BaSrTi2O6 (P4mm), +1.5% biaxial strain in the (001) plane / GGA-PBEsol / (001) out-of-plane strain -1.412 %
Ba2RuTaO6 (P4/mmm), biaxially strained by +1% in the (001) plane / GGA-PBE / (001) out-of-plane strain -0.495 %
ThCr2Si2-type PrCo2Si2, biaxially strained by -0.8% in the (001) plane / GGA-PBE (remark: doubtful: the reference from which the result counts may be unsound) / (001) out-of-plane strain -1.614 %
HfZr3C4 (P4/mmm), -0.5% biaxial strain in the (001) plane / GGA-PBEsol / (001) out-of-plane strain 0.213 %
BaCaNb2O6 (P4/mmm), biaxially strained by -1% in the (001) plane / GGA-PBEsol / (001) out-of-plane strain 0.661 %
AgInCuSn (Pm), biaxially strained by -1.2% in the (001) plane / GGA-PBEsol (remark: doubtful) / (001) out-of-plane strain 1.925 %
HfZr2VN4 (P4mm), biaxially strained by -1% in the (001) plane / GGA-PBE / (001) out-of-plane strain 0.455 %
ordered ZnS0.5Se0.5 (P-4m2), biaxially strained by -2.4% in the (001) plane / GGA-PBEsol / (001) out-of-plane strain 2.822 %
ordered Sn0.75Ge0.25 (P-4m2), biaxially strained by -0.8% in the (001) plane / GGA-PBE / (001) out-of-plane strain 0.734 %
chalcopyrite CuInSe2, biaxially strained by +1.5% in the (001) plane / GGA-PBEsol / (001) out-of-plane strain -2.022 %
Co2NiCu2Al5 (P4mm), biaxially strained by -0.75% in the (001) plane / GGA-PBEsol / (001) out-of-plane strain 0.879 %
ZrTaCoSi2 (I-4m2), -1% biaxial strain in the (001) plane / GGA-PBE / (001) out-of-plane strain 0.869 %
Cs2LiInCl6 (P4/mmm), biaxially strained by -0.8% in the (001) plane / GGA-PBEsol / (001) out-of-plane strain 0.719 %
Hf2N (P4_2/mnm), biaxially strained by +3.6% in the (001) plane / GGA-PBEsol / (001) out-of-plane strain -1.647 %
β-CuSe, biaxially strained by -0.8% in the (001) plane / GGA-PBEsol (remark: doubtful) / (001) out-of-plane strain 0.386 %
BiSc2InN4 (P4/mmm), biaxially strained by -2% in the (001) plane / GGA-PBEsol / (001) out-of-plane strain 1.311 %